Calculated properties

ordered InGa0.5Al0.5S3 (space group R3) (R3 chemical order, 88% hetero-pairs) was studied in PET-OMAD-S (machine-learned potential), where its second-order elastic constant C44 equals 23.24 GPa, its highest zone-center phonon frequency of the computed cell equals 372.6 cm^-1, its configurational energy relative to the ordered R3 structure containing 25% unlike pairs equals 16.73 meV/atom, its Poisson's ratio (Voigt–Reuss–Hill average) equals 0.344, its longitudinal sound speed in the polycrystalline material equals 5.332 km/s and its S-wave velocity of the polycrystalline material equals 2.602 km/s. O8 Si1 Ti1 Zr2 (space group I-4m2) was studied in MACE-MPA-0 (machine-learned potential), where its second-order elastic constant C44 equals 53.69 GPa.